Calculated properties

compound  space group  case  method  remark  result
zircon-type HfSiO4  -  antisite silicon on the hafnium sublattice neighboring antisite silicon on the hafnium sublattice, charge +1, spin 1/2, about C1 symmetry, nucleus: Hf with 8 O at 2.07 to 2.30 Å, 4.23 Å from the atom with the most spin  HSE06  -  net spin on the atom (in its Voronoi cell) 0.000 electrons
m-ZrO2  -  lanthanum-on-zirconium substitution neighboring a chlorine-on-oxygen substitution, charge -1, spin 1/2, on the O site with 3 Zr at a mean 2.09 Å, about C1 symmetry, nucleus: Zr with 7 O at 2.06 to 2.30 Å, 3.09 Å from the atom with the most spin  r2SCAN on HSE06 geometries  -  net spin on the atom (in its Voronoi cell) 0.181 electrons
Al1 N1  -  gold-on-aluminum substitution, charge +1, spin 3/2, about C3v symmetry, nucleus: Au with 4 N at 2.11 to 2.12 Å, part of the defect and with the most spin  HSE06  -  net spin on the atom (in its Voronoi cell) 0.799 electrons; net s spin on the atom (in its PAW sphere) -0.042 electrons; net p spin on the atom (in its PAW sphere) 0.164 electrons; net d spin on the atom (in its PAW sphere) 0.631 electrons
monoclinic HfO2  P21/c  Al on Hf's site next to Ta on Hf's site, charge +1, spin 1/2, about C1 symmetry, nucleus: Al with 6 O at 1.84 to 2.10 Å, part of the defect, 2.08 Å from the atom with the most spin  r2SCAN on HSE06 geometries  a lower, rearranged state exists  net spin on the atom (in its Voronoi cell) -0.008 electrons
4H-SiC  P6_3mc, hexagonal  titanium-on-silicon substitution neighboring a chlorine-on-carbon substitution, 4H polytype, charge +2, spin 1/2, on the quasi-cubic site of C and the quasi-cubic site of Si, about Cs symmetry, nucleus: Si with 4 C at 1.82 to 1.91 Å, 3.23 Å from the atom with the most spin, mean of 2 alike  HSE06  -  net spin on the atom (in its Voronoi cell) 0.005 electrons; net s spin on the atom (in its PAW sphere) 0.001 electrons; net p spin on the atom (in its PAW sphere) 0.002 electrons; net d spin on the atom (in its PAW sphere) 0.001 electrons
As1 Ga1  -  silver-on-gallium substitution, charge -1, spin 1/2, about C1 symmetry, nucleus: Ga with 4 As at 2.43 to 2.47 Å, 2.43 Å from the atom with the most spin  HSE06  sensitive to the k-mesh  net spin on the atom (in its Voronoi cell) 0.009 electrons; net s spin on the atom (in its PAW sphere) -0.002 electrons; net p spin on the atom (in its PAW sphere) 0.001 electrons; net d spin on the atom (in its PAW sphere) 0.007 electrons
rutile GeO2  -  nitrogen-on-oxygen substitution neighboring a nitrogen-on-oxygen substitution, charge +1, spin 1/2, about C1 symmetry, nucleus: Ge with 5 O at 1.84 to 1.93 Å and 1 N at 1.93 Å, 1.93 Å from the atom with the most spin  HSE06  this charge is never the stable one  net spin on the atom (in its Voronoi cell) -0.005 electrons; net s spin on the atom (in its PAW sphere) -0.005 electrons; net p spin on the atom (in its PAW sphere) -0.007 electrons; net d spin on the atom (in its PAW sphere) 0.001 electrons
diamond cubic Si  Fd-3m  Au on Si's site next to interstitial vanadium (V, which isn't a vacancy), charge +2, spin 1, about C2v symmetry, nucleus: Si with 4 Si at 2.35 to 2.36 Å, 4.8 Å from the atom with the most spin, mean of 2 alike  HSE06  -  net spin on the atom (in its Voronoi cell) -0.012 electrons; net s spin on the atom (in its PAW sphere) 0.002 electrons; net p spin on the atom (in its PAW sphere) -0.004 electrons; net d spin on the atom (in its PAW sphere) -0.002 electrons
zinc-blende GaP  F-43m  Si on P's site, charge 0, spin 1/2, about Cs symmetry, nucleus: Ga with 1 Si at 2.36 Å and 3 P at 2.36 to 2.38 Å, 2.36 Å from the atom with the most spin  DD-PBE0 on HSE06 geometries  probably depends on the cell's size; sensitive to the k-mesh  net spin on the atom (in its Voronoi cell) 0.001 electrons
Ga1 N1  -  scandium-on-gallium substitution neighboring a manganese-on-gallium substitution, charge +1, spin 3/2, about Cs symmetry, nucleus: Mn with 4 N at 1.85 to 1.96 Å, part of the defect and with the most spin  PBEsol on HSE06 geometries  -  net spin on the atom (in its Voronoi cell) 2.659 electrons
beta-Ga2O3  C2/m  Ir on Ga's site, charge +2, spin 1, on the Ga site with 6 O at a mean 2.00 Å, about Cs symmetry, nucleus: Ir with 6 O at 1.91 to 2.01 Å, part of the defect and with the most spin  r2SCAN on HSE06 geometries  -  net spin on the atom (in its Voronoi cell) 1.107 electrons
HfZrO4  Pc  Ga on Hf's site next to interstitial H, polar orthorhombic phase, Hf and Zr in alternate (001) planes, charge +1, spin 1/2, about C1 symmetry, nucleus: Hf with 7 O at 2.09 to 2.29 Å, 3.49 Å from the atom with the most spin  DD-PBE0 on HSE06 geometries  a lower, rearranged state exists  net spin on the atom (in its Voronoi cell) -0.004 electrons
hexagonal La2O3  -  nitrogen-on-oxygen substitution neighboring a nitrogen-on-oxygen substitution, charge +2, spin 1, on the O site with 6 La at a mean 2.73 Å and the O site with 4 La at a mean 2.39 Å, about Cs symmetry, nucleus: N with 1 N at 1.26 Å and 3 La at 2.46 to 2.61 Å, part of the defect, 1.26 Å from the atom with the most spin  r2SCAN on HSE06 geometries  -  net spin on the atom (in its Voronoi cell) 0.788 electrons
C  Fd-3m, cubic  substitutional nickel, charge +1, spin 1/2, about C2v symmetry, nucleus: C with 4 C at 1.51 to 1.55 Å, 2.62 Å from the atom with the most spin, mean of 4 alike  r2SCAN on HSE06 geometries  -  net spin on the atom (in its Voronoi cell) 0.009 electrons
Ge  -  substitutional copper, at the measured lattice, charge -2, spin 1/2, about Cs symmetry, nucleus: Ge with 1 Cu at 2.30 Å and 3 Ge at 2.43 to 2.47 Å, 3.73 Å from the atom with the most spin, mean of 2 alike  r2SCAN on HSE06 geometries  probably depends on the cell's size; sensitive to the k-mesh  net spin on the atom (in its Voronoi cell) 0.040 electrons